thermal ALD of CoAl on Al/Co-terminated CoAl(110) from Co(iPr-dad)2, then Al(CH3)3, doses: 10 Pa for 2 s then 100 Pa for 10 s, with 5 s purges, iPr-dad: 1,4-diisopropyl-1,4-diazabutadiene by a mean-field microkinetic model on RPBE//rev-vdW-DF2 (worse than guessing on published processes) (remark: this model missed its lab check; the model has no sink for the precursor's carbon, so any that stays limits growth; no growth of CoAl, with solid C favoured; that may be false, as this functional puts deposition too far uphill) => net Al loading per cycle at T = 100 °C 0.00 atoms/nm², net Co loading per cycle at T = 100 °C 0.00 atoms/nm², net Al loading per cycle at T = 200 °C 0.00 atoms/nm², net Co loading per cycle at T = 200 °C 0.00 atoms/nm², net Al loading per cycle at T = 300 °C 0.00 atoms/nm², net Co loading per cycle at T = 300 °C 0.00 atoms/nm²
thermal ALD of Al3Sc on Al/Sc-terminated Al3Sc(111) from ScCp3, then Al(N(CH3)2)3, then H2, doses: 10 Pa for 2 s then 100 Pa for 10 s then 100 Pa for 10 s, with 5 s purges by a mean-field microkinetic model on RPBE//rev-vdW-DF2 (worse than guessing on published processes) (remark: this model missed its lab check; the precursor already loosens a ligand as it lands; the model has no sink for the precursor's carbon, so any that stays limits growth; saturation is unsure, as dense layers rebuild the surface; no growth of Al3Sc; that may be false, as this functional puts deposition too far uphill) => net Al loading per cycle at T = 100 °C 0.00 atoms/nm², net Sc loading per cycle at T = 100 °C 0.00 atoms/nm²